Calculated properties

crystal  space group  system  theory  thermopower of the undoped material at 300 K with DOS-proportional scattering [uV/K]
As2OsSe  P21/c  temperature: 300  scattering in proportion to the density of states in r²SCAN with spin-orbit coupling  167